Ta3Zn2InC in No. 227; r2SCAN, intrinsic part, bands filled at 300 K; spin Hall conductivity (r2SCAN) -1325 ħ/e S/cm; SHC for spin along the spin-current direction (r2SCAN) 0 ħ/e S/cm
LaPd2B2C in No. 139; r2SCAN; volumetric mass density 7.93 g/cm^3; cohesive energy per atom 5.93 eV/atom; density of states at the Fermi level 0.321 per eV per atom
Bi8Zr3Ti5O28 in No. 1, (1 1 2) facet; r2SCAN; γ_surf 0.88 J m⁻²
Na5C4S2 in No. 63, spin-unpolarized; r2SCAN; volume 17.4 Å^3/atom
MgZr3N4 in No. 221; r2SCAN; volumetric mass density 6.29 g/cm^3; decomposition energy ΔE_d (compound minus competing phases) -19 meV per atom; cohesive energy per atom 6.55 eV/atom; density of states at the Fermi level 0.16 per eV per atom
La2TiVO6 in No. 14; r2SCAN+U; volume 12.4 Å^3/atom
Sr3HgHf2TiSnO12 in No. 1, temperature: 300; Boltzmann equation in PET-MAD, on a structure that the potential relaxed and DFT didn't; direction-averaged lattice thermal conductivity at room temperature from the phonon BTE with a machine-learning interatomic potential 1.77 W/(m·K); highest principal lattice thermal conductivity at room temperature from the Peierls–Boltzmann equation with a machine-learned force field 1.91 W/(m·K); Boltzmann-transport lattice thermal conductivity κ_l along the poorest-conducting direction at room temperature from a machine-learned force field 1.56 W/(m·K); κ_L,max/κ_L,min at room temperature (MLIP, BTE) 1.22; average isotopically pure lattice thermal conductivity at room temperature (BTE, machine-learning potential) 1.78 W/(m·K); average phonon linewidth-to-frequency ratio at room temperature from the Boltzmann transport equation with a machine-learned interatomic potential 4.15 %
La3YO6 in R-3; r2SCAN; clamped-ion permittivity ε_∞ computed with the r2SCAN functional 3.95
BaThO3 in Pm-3m; r2SCAN; volumetric mass density 7.24 g/cm^3; decomposition energy ΔE_d (compound minus competing phases) 110 meV per atom; cohesive energy per atom 6.83 eV/atom [experiment: density 7.63 g/cm³ (cubic perovskite, theoretical density)]
CsMnP in No. 129, temperature: 300; r2SCAN+rVV10; 4ph scattering rate Γ_4ph normalised by the total rate for heat-carrying modes at room temperature (BTE with r2SCAN force constants) 11.0 %; phonon mean-free-path at a normalised accumulated thermal conductivity of 0.5 at room temperature (Peierls–Boltzmann equation, r²SCAN) 36.9 nm
YAlC in No. 63; vdW-DF-cx; volume 16.0 Å^3/atom
CaAg in Cmcm; r2SCAN, for the best-conducting or the mean polarisation; ħω_p of the lowest plasmon (most conductive polarisation or polarisation average) 4.08 eV